Calculated properties

compound, space group, functional, shear elastic modulus [GPa], Young's modulus (Y) [GPa], experimental value
tetragonal ThTc2Si2, I4/mmm, r²SCAN, 34, 94, -
SrZn2Sb2, P-3m1, r2SCAN+rVV10, 17, 47, -
tetragonal LuHfIr2, P4/mmm, r²SCAN, 68, 181, -
monoclinic CuHg2InSe4, Cm, r²SCAN, 17, 46, -
tetragonal FeAl, P4/mmm, r²SCAN, 81, 205, "FeAl (ordered body centered cubic, Pm-3m): Young's modulus 260.4 GPa"
triclinic Cd31Be8NbTe40, P1, r2SCAN+rVV10, 16, 43, -
trigonal Sc2NbN3, P-3m1, r²SCAN, 174, 423, -
TaO, Pm-3m, PBEsol, 180, 447, -
rhombohedral Sr3NiPtO6, R-3c, r²SCAN, 63, 162, -
tetragonal Ti2CoNi, P4/mmm, PBEsol, 46, 128, -
antiperovskite Sc3SnC, -, PBEsol, 88, 208, -
monoclinic Ta11InSi24, C2, r²SCAN, 124, 304, -
NbNi2B2, C2/m, r²SCAN, 128, 330, -
Pd2F5, P-1, r²SCAN, 21, 56, -
cubic Sr2CoNbO6, Fm-3m, r2SCAN+U, 117, 290, -
orthorhombic Cs4AuCl3, Cmmm, r2SCAN+rVV10, 6, 16, -